Calculated properties

| Formula | Space group | Case | Functional | Average phonon broadening relative to mode frequency at 900 K from the BTE with the r2SCAN functional [%] |
|---|---|---|---|---|
| orthorhombic Ba2IrO5 | Pnma, orthorhombic | temperature: 900 | Boltzmann equation in r²SCAN | 12.08 |